First-principles data

Crystal & Case & Theory & Remark & Result \\
\hline
carbon on the oxygen site near the interface of a-HfO$_2$ on a-In$_3$GaZn$_2$O$_8$ & 0.5 Å into the amorphous In3GaZn2O8 from interface 1 & DFT-HSE06 & one site in one model; one charge is only metastable; the glass itself may hold the carrier; this method missed its lab check & thermodynamic transition level ε(-1/-2) relative to the valence band maximum of amorphous In$_3$GaZn$_2$O$_8$ 2.85 eV \\
N on O's site near the interface of amorphous Al2O3 on amorphous In3GaZn2O8 & 2.4 Å into the amorphous In3GaZn2O8 from interface 1, at a site bonded to 2 Ga + 1 Zn & HISS & one site in one model; a metastable level in HSE06; includes a wider rearrangement of the stack; not converged with the cell's size; the same calculation in HSE06 missed its lab check & thermodynamic transition level ε(+3/+2) relative to the valence band maximum of amorphous In$_3$GaZn$_2$O$_8$ 1.94 eV; thermodynamic transition level ε(+1/0) relative to the valence band maximum of amorphous In$_3$GaZn$_2$O$_8$ 1.72 eV \\